Crystal  Symmetry  Functional  avg. Bader charge (Li) [e]  avg. Bader charge (Mg) [e]  avg. Bader charge (Pd) [e]  avg. Bader charge (O) [e]
Li3Mg2PdO6  C2/m, #12  r²SCAN  0.90  1.74  1.52  -1.29